Crystal  Symmetry  System  Theory  Remark  Computed band gap [eV]  experiment
As3LiO8  No. 12  -  vdW-DF3-opt1  doubtful: it relaxed to a cell whose proportions differ from the given one's by over 8%  0.91  -
CdS2Sn  No. 166  at the lattice parameters of SnHgS2  rSCAN  -  0.00  -
Br4Cu2Zn  No. 111  external pressure of 4.5 GPa  DFT-HSE06  -  2.89  -
IrRbS2  No. 166  -  DFT-r2SCAN  -  0.00  -
BrClCuLi4N  No. 44  under biaxial strain of +1% in the (010) plane, other dimensions fixed  DSH  -  3.85  -
AlCu2Ru  No. 47  -  r²SCAN+SOC  -  0.00  -
Bi6Ga5In  No. 156  (0001) biaxial strain, ε = -2%  DFT-PBEsol  -  0.00  -
BeLiP  No. 166  -  HSE12s  -  1.61  -
A-type Y2O3  P-3m1  +5.4% shear strain between [0001] and [11-20]  r²SCAN+D3(BJ)  -  4.66  unstrained Y2O3 (Ia-3): band gap = 5.8 eV
gamma-CsI3Pb  -  -  DD-RSH-CAM  -  3.80  -
GaLaNi2  No. 166  at the lattice parameters of LaNi2Si  DFT-HSE06  -  0.00  -
AsKNa2  No. 225  -  GW (G₀W₀@PBE)  -  1.17  -
NbVF6  I4/mmm  -0.5% uniaxial strain along [110]  DFT-r2SCAN  -  0.55  -
Al6AsP2Sb3  No. 156  (11-20) biaxial strain, ε = +1.5%  DFT-HSE06  -  0.80  -
O2Sr  No. 63  +1.5% strain applied along the [001] axis  GW (G₀W₀@HSE06)  -  5.76  -
Rb3SbSe4  No. 217  -  DFT-HSE06  -  2.67  -
CdGa4In  No. 119  -  HISS  -  0.00  -
Ag4Br5Fr  No. 71  -  PBEsol0  -  2.33  -
Ca2Y4SO7  R3m  on the lattice of Ca2In4SO7  WC  -  3.24  -
Cu2CdGeSe2S2  P1  -  M06  -  1.96  -
GeO4Si  No. 1  -  DFT-HSE06  -  6.41  -
Cd3HgP4Sb4  No. 160  -  DFT-HSE06  -  0.00  -
Ga2In3N5  No. 44  -  r²SCANh  -  1.06  -
B5P3Sb2  No. 160  -  DFT-HSE06  -  0.70  -